amorphous InGaZnO4, O atom (bonded to 1 In, 1 Ga and 1 Zn; 3.87 Å from the defect) at an O vacancy (charge 0; the missing O was bonded to 2 In, 1 Ga and 1 Zn; nearest metals In at 1.8 Å, Zn at 1.9 Å, Ga at 2.2 Å, In at 2.7 Å and Zn at 3.2 Å); r²SCAN (remark: not checked against measurements; a learned potential made the glass; with the core hole its sign may differ); initial-state O 1s binding-energy shift (relative to its element's mean in the defect-free film) -0.24 eV; initial-state O 1s binding-energy shift (relative to the same atom without the defect) 0.03 eV